Computed values

c-BN, B-site Sb (SbB), net charge +2 per defect, number density 1 x 10^20/cm^3, scattering by free charge carriers excluded by r2SCAN + T-matrix and Boltzmann transport (remark: this method missed its lab check on dopants that give free carriers; the defect's scattering is probably a little low) → mean phonon-defect scattering rate (3 THz) 3.8 ns⁻¹, mean phonon-defect scattering rate (4 THz) 27 ns⁻¹, mean phonon-defect scattering rate (6 THz) 910 ns⁻¹, mean phonon-defect scattering rate (8 THz) 110 ns⁻¹, mean phonon-defect scattering rate (12 THz) 75 ns⁻¹, mean phonon-defect scattering rate (16 THz) 110 ns⁻¹
C (Fd-3m), Zn on C's site, charge +1, 3 unpaired electrons, no free-carrier scattering, 1e20 defects/cm³ by r2SCAN + T-matrix and Boltzmann transport (remark: this method missed its lab check on dopants that give free carriers; leaves out scattering by the defect's spin or reorientation) → mean phonon-defect scattering rate (4 THz) 2.2 ns⁻¹, mean phonon-defect scattering rate (6 THz) 95 ns⁻¹, mean phonon-defect scattering rate (8 THz) 250 ns⁻¹, mean phonon-defect scattering rate (12 THz) 52 ns⁻¹, mean phonon-defect scattering rate (16 THz) 92 ns⁻¹, mean phonon-defect scattering rate (24 THz) 100 ns⁻¹